{"compound": "Ni3Si", "space_group": "Pm-3m", "system": "(1 0 0) surface, L1_2 ordered, 17.3 Å slab (1×1, relaxed), cut at an interlayer gap of 1.73 Å, Ni-Si and Ni terminations, first-layer Ni atom of the Ni-terminated face", "method": "r2SCAN", "remark": "r2SCAN probably overstates the clean faces' magnetism", "outward displacement from the ideal bulk position [Å]": -0.07, "lateral atomic relaxation from the bulk-truncated position [Å]": 0.00, "Bader charge [e]": -0.15, "shortest nickel-silicon distance [Å]": 2.362, "site-resolved magnetic moment [μB]": 0.36}
{"compound": "TaAl3", "space_group": "I4/mmm", "system": "(1 1 0) surface, tI8 D0₂₂ slab of 16.3 Å, relaxed with 1×1 in-plane periodicity, split across a 1.36 Å interlayer gap into a pure-Al face and a mixed Ta,Al face, first-layer Al atom of the mixed face", "method": "r2SCAN", "outward displacement from the ideal bulk position [Å]": 0.09, "lateral atomic relaxation from the bulk-truncated position [Å]": 0.00, "Bader charge [e]": 0.38, "shortest aluminum-tantalum distance [Å]": 2.72}